Simulation summary

r2SCAN on r2SCAN+rVV10 geometries predicts that one CO2 molecule in densified SiO2 glass (in the ring of 9 Si and 9 O forming one cell's limiting constriction, whose centre lies 1.95 Å from the nearest atom of the undistorted network, shortest contact 2.35 Å for C···O) (remark: not checked against measurements; the glass is a bond-switching model) has a barrier to permeation (highest point of the easiest path through the glass, relative to the free gas) of 1.67 eV and a barrier to diffusion (highest point of the easiest path through the glass, relative to the lowest site) of 1.60 eV. r²SCAN predicts that interstitial H near the interface of Si0.5Ge0.5 strained to Si(001) (0.0 Å into the Si from interface 1, bonded to 1 Ge + 1 Si at charge +1, bonded to 1 Si at charge -1) (remark: one site in one model; one charge is only metastable; the same calculation in HSE06 missed its lab check) has a transition level above valence band of Si0.5Ge0.5 (0/-1) of -0.14 eV. transition-state theory on HSE06-D3(BJ)//r2SCAN+rVV10 gives the reaction ethanedithiol → C2H5S2* + H* (by S-H scission, opening one of the surface's Si-N bonds; ethanedithiol = 1,2-ethanedithiol) on NH2/NH-terminated amorphous Si3N4 (4.3 NH2/nm², 4.3 NH/nm²) (1.16 nm² periodic slab, gas held at 10 Pa) (remark: r2SCAN+rVV10 missed its lab check on sticking probabilities; a lower path may exist; its edge-sharing tetrahedra may be unusually reactive; one patch of a glass that a learned potential made; the product can fall back, so it assumes a further step that takes 1 s; the slab has a lower form; with estimated vibrations) a log10 of the net rate per site in s⁻¹, ignoring competing reactions (150 °C) of -5.7, a log10 of the net rate per site in s⁻¹, ignoring competing reactions (250 °C) of -7.4, a log10 of the net rate per site in s⁻¹, ignoring competing reactions (350 °C) of -8.5 and a log10 of the net rate per site in s⁻¹, ignoring competing reactions (450 °C) of -9.3. r²SCAN gives Co diffusion via vacancies in MoC (P-6m2, no. 187) (on the C sublattice, in a pair with one C vacancy) a Bader charge of Co (in the lowest state) of -0.69 e, a magnetic moment of Co (in the lowest state) of 0.0 μB, a relaxation volume (in the lowest state) of 7.9 Å³, a shortest Co-C distance (in the lowest state) of 2.04 Å and a shortest Co-Mo distance (in the lowest state) of 2.18 Å.